Calculations on ordered Ge0.5Si3.5C [Imm2] (1.5 GPa) with HSE12s yield a near-Fermi-level density of states (DOS, window half-width ≈ 0.2 eV) of 0.045 states/eV per atom.
Calculations on MoAl [C2/m] with vdW-DF yield a near-Fermi-level density of states (DOS, window half-width ≈ 0.2 eV) of 0.658 states/eV per atom.
With HLE17, we obtain for AgPd3Sc2 [P4mm] (+2% (001) biaxial strain, out-of-plane dimension fixed) a near-Fermi-level density of states (DOS, window half-width ≈ 0.2 eV) of 0.603 states/eV per atom.
With PBEsol, we obtain for W4Nb5 [I4/mmm] (-1.5% (001) biaxial strain, out-of-plane dimension fixed) a near-Fermi-level density of states (DOS, window half-width ≈ 0.2 eV) of 0.707 states/eV per atom, a ΔE vs. the undeformed cell of 14.54 meV atom⁻¹ and an average in-plane stress (σxx + σyy)/2 (tensile > 0) of -8.799 GPa.
With r2SCAN, we obtain for Ni3Mo [P63/mmc] a near-Fermi-level density of states (DOS, window half-width ≈ 0.2 eV) of 0.988 states/eV per atom.
Calculations on Al2CuTi2 [I4mm] (-1% biaxial strain parallel to (001)) with r2SCAN yield a near-Fermi-level density of states (DOS, window half-width ≈ 0.2 eV) of 0.619 states/eV per atom, a ΔE vs. the undeformed cell of 1.821 meV atom⁻¹ and an average in-plane stress (σxx + σyy)/2 (tensile > 0) of -1.647 GPa.
Calculations on Ni3IrZr2Si4 [P-4m2] (+1% biaxial strain parallel to (001)) with rVV10 yield a near-Fermi-level density of states (DOS, window half-width ≈ 0.2 eV) of 0.394 states/eV per atom.
With PBEsol+SOC, we obtain for Zn4FeTi5 [P4/mmm] a near-Fermi-level density of states (DOS, window half-width ≈ 0.2 eV) of 0.714 states/eV per atom, a max. atomic spin moment ms of 0.462 μ_B and a largest single-atom μ_orb (magnitude) of 0.008 μ_B.
With LAK, we obtain for La4PTe2O [P2/m] a near-Fermi-level density of states (DOS, window half-width ≈ 0.2 eV) of 0.433 states/eV per atom.
Calculations on W2ZrS4Se2 [P-3m1] with rMS-RPBEl yield a near-Fermi-level density of states (DOS, window half-width ≈ 0.2 eV) of 0.272 states/eV per atom.
Calculations on FeSiAl [I4mm] with MGGAC yield a near-Fermi-level density of states (DOS, window half-width ≈ 0.2 eV) of 0.163 states/eV per atom, an average electron speed at the Fermi level of 5.473 10⁵ m/s, a spin polarization near EF of 100 % and a max. atomic spin moment ms of 1.269 μ_B.
With PBEsol, we obtain for ZnV4C2As [P-6m2] (uniaxially strained by +0.75% along [11-20]) a near-Fermi-level density of states (DOS, window half-width ≈ 0.2 eV) of 0.529 states/eV per atom, a ΔE vs. the undeformed cell of 0.586 meV atom⁻¹ and a longitudinal stress in uniaxial tension (+) or compression (−) of 2.120 GPa.
With r2SCAN, we obtain for ZrBaN2 [R-3m] (+1.6% biaxial strain parallel to (10-10)) (remark: doubtful: the average over energy may be far from the value at the Fermi level itself, and can even change the other way) a near-Fermi-level density of states (DOS, window half-width ≈ 0.2 eV) of 0.074 states/eV per atom.
With LDA, we obtain for Au6MnTi [C2/m] a near-Fermi-level density of states (DOS, window half-width ≈ 0.2 eV) of 0.602 states/eV per atom, a spin polarization near EF of -16.56 % and a max. atomic spin moment ms of 3.889 μ_B.
Calculations on ordered Ba0.5Sr0.5NbO3 [Imm2] (in the BaSrTi2O6 lattice) with r2SCAN yield a near-Fermi-level density of states (DOS, window half-width ≈ 0.2 eV) of 0.217 states/eV per atom.
Calculations on K2NiF4-type NiLa2O4 (shear strain of +3.6% between the [100] and [001] directions) with vdW-DF-cx (remark: not the ground state) yield a near-Fermi-level density of states (DOS, window half-width ≈ 0.2 eV) of 0.238 states/eV per atom, a spin polarization near EF of -19.57 % and a max. atomic spin moment ms of 0.659 μ_B. Experiment gives unstrained NiLa2O4 (phase not stated) an ordered moment of 1.68 μB (for Ni, neutron diffraction).
With LDA, we obtain for SnNiMn [P63/mmc] (in the MnNiGe lattice) a near-Fermi-level density of states (DOS, window half-width ≈ 0.2 eV) of 0.709 states/eV per atom, a spin polarization near EF of -27.49 %, a max. atomic spin moment ms of 2.090 μ_B, an E_MAE (easy axis > 0) of 0.085 meV atom⁻¹, a magnetocrystalline anisotropy energy per unit volume (positive values favor an easy axis) of 1.187 MJ/m³ and a mL (most magnetic element) of 0.022 μ_B.
With optB88-vdW, we obtain for TaVSiC3 [P3m1] (uniaxially strained by -0.5% along [1-100]) a near-Fermi-level density of states (DOS, window half-width ≈ 0.2 eV) of 0.474 states/eV per atom.
With LDA, we obtain for NbMnO3 [R-3c] a near-Fermi-level density of states (DOS, window half-width ≈ 0.2 eV) of 0.451 states/eV per atom, a spin polarization near EF of -47.32 % and a max. atomic spin moment ms of 4.167 μ_B.
With AM05, we obtain for BaCuTiH6 [F-43m] a near-Fermi-level density of states (DOS, window half-width ≈ 0.2 eV) of 0.858 states/eV per atom, a spin polarization near EF of 86.84 % and a max. atomic spin moment ms of 0.845 μ_B.
Calculations on CdPt2Fe [P4/mmm] with PBEsol+SOC yield a near-Fermi-level density of states (DOS, window half-width ≈ 0.2 eV) of 0.617 states/eV per atom, a max. atomic spin moment ms of 2.955 μ_B and a largest single-atom μ_orb (magnitude) of 0.063 μ_B.
Calculations on PdPt2Sb2 [R-3m] with r2SCAN yield a near-Fermi-level density of states (DOS, window half-width ≈ 0.2 eV) of 0.356 states/eV per atom.
Calculations on Ni2Ca2O5 [P4/mmm] (+3.6% biaxial strain parallel to (110)) with SG4 yield a near-Fermi-level density of states (DOS, window half-width ≈ 0.2 eV) of 0.582 states/eV per atom, a ΔE vs. the undeformed cell of 22.00 meV atom⁻¹ and an average in-plane stress (σxx + σyy)/2 (tensile > 0) of 8.796 GPa.
Calculations on Ta2PdTe5Se [Cm] with HSE06 yield a near-Fermi-level density of states (DOS, window half-width ≈ 0.2 eV) of 0.138 states/eV per atom.
With PBEsol, we obtain for Cu5Ta3 [P4/mmm] (+1.6% biaxial strain parallel to (001)) a near-Fermi-level density of states (DOS, window half-width ≈ 0.2 eV) of 0.891 states/eV per atom and an average in-plane stress (σxx + σyy)/2 (tensile > 0) of 2.592 GPa.
With PBEsol, we obtain for Mo7Nb [P4/mmm] (20 GPa) a near-Fermi-level density of states (DOS, window half-width ≈ 0.2 eV) of 0.519 states/eV per atom.
Calculations on W2Mo2Ni [P1] (+1.5% biaxial strain in the (001) plane, other dimensions held) with PBEsol (remark: doubtful: it relaxed to a cell whose proportions differ from the given one's by over 8%) yield a near-Fermi-level density of states (DOS, window half-width ≈ 0.2 eV) of 1.056 states/eV per atom, a ΔE vs. the undeformed cell of 11.37 meV atom⁻¹ and an average in-plane stress (σxx + σyy)/2 (tensile > 0) of 8.329 GPa.
Calculations on NiIr2 [P-3m1] (+0.75% biaxial strain parallel to (11-20)) with r2SCAN yield a near-Fermi-level density of states (DOS, window half-width ≈ 0.2 eV) of 1.199 states/eV per atom, an average electron speed at the Fermi level of 4.205 10⁵ m/s, a ΔE vs. the undeformed cell of 3.038 meV atom⁻¹ and an average in-plane stress (σxx + σyy)/2 (tensile > 0) of 4.768 GPa.
Calculations on W3Co2Al3 [P-62m] (+2.4% biaxial strain in the (11-20) plane, other dimensions held) with SOGGA yield a near-Fermi-level density of states (DOS, window half-width ≈ 0.2 eV) of 0.718 states/eV per atom, a ΔE vs. the undeformed cell of 23.91 meV atom⁻¹ and an average in-plane stress (σxx + σyy)/2 (tensile > 0) of 10.88 GPa.
Calculations on AlCu3Ni [I4mm] with SG4 yield a near-Fermi-level density of states (DOS, window half-width ≈ 0.2 eV) of 0.440 states/eV per atom.
With PBEsol, we obtain for CuThSbO [P4/nmm] a near-Fermi-level density of states (DOS, window half-width ≈ 0.2 eV) of 0.071 states/eV per atom.
Calculations on SnAg2 [Cmcm] with LDA (VWN) yield a near-Fermi-level density of states (DOS, window half-width ≈ 0.2 eV) of 0.280 states/eV per atom.